Al2 C3 Nb2 Ti3 (space group R-3m), neutral titanium vacancy (6-fold site), relative to the pure elements, supercell of 40 atoms
functional: DFT (r2SCAN)
formation energy: 6.69 eV

Li1 Na3 O5 W1 (space group P-1), neutral tungsten-on-sodium antisite defect (site 2 of 3), relative to the pure elements, supercell of 40 atoms
functional: DFT-PBEsol
formation energy: 5.12 eV

La1 O9 Ta3 (space group Pnma), neutral oxygen vacancy (site 4 of 6), relative to the pure elements, supercell of 52 atoms
functional: MS0
remark: doubtful: it includes the strain energy of another functional's geometry
formation energy: 5.47 eV

TiWSi (space group Pnma), neutral Si vacancy, 24-atom cell, from the pure elements
functional: DFT (r2SCAN)
formation energy: 3.76 eV

Ga6NPAs4 (space group Cm), neutral Ga vacancy (site 4 of 6), 36-atom cell, from the pure elements
functional: PET-MAD-S 1.6 (machine-learned potential)
formation energy: 3.30 eV

Cs2Rb2OBr2 (space group I4/mmm), neutral Cu interstitial, 35-atom cell, from the pure elements
functional: PET-OMat-S (machine-learned potential)
formation energy: 1.73 eV

Ga1 Pd9 Sn2 (space group I4mm), neutral palladium vacancy (site 4 of 6), relative to the pure elements, supercell of 24 atoms
functional: DFT-PBEsol
formation energy: 1.13 eV

Hg1 Pb5 Te6 (space group C2/m), neutral tellurium vacancy (site 1 of 2), relative to the pure elements, supercell of 36 atoms
functional: DFT (LDA)
remark: doubtful: it includes the strain energy of another functional's geometry
formation energy: 1.43 eV

BaAgO2 (space group P4/mmm), neutral Ag vacancy, 32-atom cell, from the pure elements
functional: DFT (r2SCAN)
formation energy: 1.05 eV

Al1 In2 P3 (space group P2_1), neutral indium vacancy (site 1 of 2), relative to the pure elements, supercell of 24 atoms
functional: DFT (r2SCAN)
remark: doubtful: it includes the strain energy of another functional's geometry
formation energy: 4.56 eV

Ce1 Sb1 Sc1 (space group I4/mmm), neutral scandium vacancy, relative to the pure elements, supercell of 30 atoms
functional: MACE-MPA-0 (machine-learned potential)
formation energy: 0.97 eV

Mg15 Sc1 (space group P-6m2), neutral hydrogen interstitial, 48-atom cell, Sc-rich growth conditions
functional: PET-OMat-S (machine-learned potential)
formation energy: -0.31 eV